First-principles data

Compound, System, Functional, Remark, Shortest lattice parameter of the pseudocubic cell [Å], Length of the middle pseudocubic axis [Å], Longest cell edge in the pseudocubic setting [Å]
antipolar orthorhombic (Pbca) ZrO2 with La on 12.5% of the cation sites and Ta on 12.5% of the cation sites, "stress-free, one quasi-random Zr24La4Ta4O64 cell", r2SCAN+rVV10, not checked against measurements, 5.097, 5.144, 5.292
"P21/c-phase Hf₀.₅Zr₀.₅O₂ with 12.5% of cation sites Al, 6.25% of cation sites Ge and 3.12% of O sites vacant to compensate charge", "0 GPa, Hf₁₃Zr₁₃Al₄Ge₂O₆₂ quasirandom supercell, single configuration", HSE06 hybrid DFT, not checked against measurements, 5.098, 5.105, 5.290
polar orthorhombic (Pca21) ZrO₂ with Y on 6.25% of the cation sites and compensating vacancies on 1.56% of the O sites, "-3% biaxial strain relative to the polar phase's (001) plane, lowest-energy orientation for this phase, one Zr₃₀Y₂O₆₃ SQS cell", DFT (PBEsol), not checked against measurements, 4.914, 5.107, 5.330
ZrO₂ with the antipolar Pbca structure, "epitaxial constraint: polar phase (111), biaxial strain -2%, orientation chosen by lowest energy for this phase", DFT-LDA, not checked against measurements, 4.959, 4.995, 5.171
monoclinic polymorph of ZrO₂ (P21/c) with 12.5% overall cation-site Ce occupancy built up by filling adjacent cation layers in turn parallel to the bc plane of the polar phase, "σ = 0, Zr₂₈Ce₄O₆₄ supercell", DFT-LDA, -, 5.142, 5.216, 5.269
tetragonal P42/nmc ZrO₂ with Ti substituting 6.25% of the cations, "-3% biaxial strain relative to the polar phase's (111) plane, lowest-energy orientation for this phase, one Zr₃₀Ti₂O₆₄ SQS cell", r2SCAN+rVV10, "not checked against measurements; the tetragonal cell is distorted, and is tetragonal only on average", 5.085, 5.093, 5.296
polar orthorhombic (Pca21) ZrO2 with Gd on 6.25% of the cation sites and compensating vacancies on 1.56% of the O sites, "clamped to the polar phase's (001) plane at -1% biaxial strain, in its own lowest orientation, one quasi-random Zr30Gd2O63 cell", r2SCAN+rVV10, not checked against measurements, 5.037, 5.160, 5.224
"Ge-doped t-Hf₀.₅Zr₀.₅O₂ (P42/nmc) with 6.25% cation substitution and 3.12% of O sites vacant, the vacancies left uncompensated", "0 GPa, Hf₁₅Zr₁₅Ge₂O₆₂ quasirandom supercell, single configuration", DFT-LDA, not checked against measurements, 5.022, 5.023, 5.102
"(Gd, Ge)-codoped HfO₂ in the antipolar Pbca structure (12.5% and 6.25% cation substitution, respectively, with compensating vacancies at 3.12% of O sites)", "0 GPa, Hf₂₆Gd₄Ge₂O₆₂ quasirandom supercell, single configuration", DFT-LDA, not checked against measurements; a more distorted form of the stress-free antipolar phase is lower, 4.995, 5.047, 5.187
tetragonal (P42/nmc) HfO2 with Mg on 3.12% of the cation sites and compensating vacancies on 1.56% of the O sites, "clamped to the polar phase's (111) plane at -3% biaxial strain, in its own lowest orientation, one quasi-random Hf31MgO63 cell", r2SCAN+rVV10, "not checked against measurements; the tetragonal cell is distorted, and is tetragonal only on average", 5.101, 5.107, 5.231
"Hf₀.₅Zr₀.₅O₂ in the tetragonal P42/nmc structure with Ca replacing 9.38% of the cations, charge-balanced by vacancies on 4.69% of the O sites", "0 GPa, Zr₁₅Hf₁₄Ca₃O₆₁ quasirandom supercell, single configuration", r2SCAN+rVV10, "not checked against measurements; the tetragonal cell is distorted, and is tetragonal only on average; nearer to cubic than to tetragonal", 5.106, 5.118, 5.127
tetragonal P42/nmc Hf₀.₅Zr₀.₅O₂ with Ti substituting 6.25% of the cations, "-2% biaxial strain relative to the polar phase's (111) plane, lowest-energy orientation for this phase, one Hf₁₅Zr₁₅Ti₂O₆₄ SQS cell", r2SCAN+rVV10, "not checked against measurements; the tetragonal cell is distorted, and is tetragonal only on average", 5.075, 5.100, 5.242